formula  space group  case  theory  remark  substitution energy [eV]
AgInGeS4  I-4  Cl substituting for S, 1 in 20  r²SCAN  -  0.40
monoclinic Cu4Yb3Si4  C2/m, #12  Bi on the Si site (6-fold site), site fraction 1/12  r²SCAN  doubtful: two programs disagree under PBEsol  0.37
cubic Cs2AgBiBr6 (CABB)  Fm-3m, #225  Mg on the Bi site, site fraction 1/4  SevenNet-l3i5+D3(BJ) (machine-learned potential)  -  -1.73
cubic HgTe (mercuric telluride)  F-43m, #216  Si on the Te site, site fraction 1/27  r2SCAN+D3(BJ)-ATM  -  1.92
monoclinic BeP2 (beryllium diphosphide)  C2/c, #15  Al on the Be site (site 1 of 2), site fraction 1/8  r²SCAN  doubtful  0.85
Ca2Ru2O7  I41/amd  Ta substituting for Ru, 1 in 8  r²SCAN  -  -7.22
chalcopyrite silver aluminium telluride  -  Zn on the Ag site, site fraction 1/8  PET-OMat-S (machine-learned potential)  -  0.21
monoclinic Ga7InSe4S4  Pm, #6  Bi on the Se site (site 3 of 4), site fraction 1/8  PBEsol+D3(BJ)  doubtful: it includes the strain energy of another functional's geometry  2.19
monoclinic ordered InP0.4Sb0.6  Cm, #8  Sn on the In site (site 3 of 5), site fraction 1/15  PET-OMat-S (machine-learned potential)  -  0.52
rhombohedral ZnCd5MgTe7  R3m, #160  S on the Te site (site 5 of 7), site fraction 1/21  MACE-MPA-0+D3(BJ) (machine-learned potential)  -  -0.81
rhombohedral BiInTe2  R3m, #160  Hg on the In site, site fraction 1/7  GGA-PBEsol  -  0.33
rhombohedral Pt9Ca2Sr  R-3m, #166  Zr on the Sr site, site fraction 1/4  vdW-DF2  doubtful: it includes the strain energy of another functional's geometry  1.34
tetragonal Pt2TiMgSr  I-4m2, #119  Cd on the Mg site, site fraction 1/5  r2SCAN+D3(BJ)-ATM  -  0.66
tetragonal InPd4PtGe  P4/mmm, #123  Al on the Pt site, site fraction 1/4  GGA-PBEsol  -  -0.97
orthorhombic BiCa2AsO6  Cmc21, #36  Ti on the Bi site, site fraction 1/4  LDA  doubtful: it includes the strain energy of another functional's geometry  -3.39
tetragonal Ni3Ta2  P4/nmm, #129  vanadium on the Ta site (10-fold site), site fraction 1/16  HSE  -  0.69
triclinic Sn3Ge3Se2Te4  P1, #1  Al on the Ge site (site 3 of 3), site fraction 1/6  HSE  doubtful: it includes the strain energy of another functional's geometry  -0.13
orthorhombic Zn4NiSc  Pmma, #51  Mn on the Sc site, site fraction 1/4  N12  doubtful: it includes the strain energy of another functional's geometry  2.10
tetragonal Mg5Si3  I4/mcm, #140  Pb on the Mg site (5-fold site), site fraction 1/40  AM05  doubtful: it includes the strain energy of another functional's geometry  0.68
monoclinic Al2Ga4N5P  Cm, #8  S on the P site, site fraction 1/6  SevenNet-l3i5 (machine-learned potential)  -  -1.05
Sc3CoIn3Ge2  P31m  Al substituting for Ge, 1 in 6  r2SCAN+SOC  doubtful: it includes the strain energy of another functional's geometry  0.49
tetragonal SnNi4Sr2As3  P-4m2, #115  Bi on the Sn site, site fraction 1/4  HSE  -  0.46
tetragonal ordered In0.25Ga0.75  P4mm, #99  Ge on the In site, site fraction 1/8  HSE  doubtful  0.50
tetragonal zinc orthotitanate  -  P on the O site (next to 1 Ti and 3 Zn), site fraction 1/16  HSE  -  5.97